crystal & symmetry & theory & volume [Å³/atom] \\
\hline
LaTlO2 & R-3m & DFT (r2SCAN) & 19 \\
Mn8Mg4Ba5K2As12 & P-3m1 & r2SCAN+rVV10 & 26 \\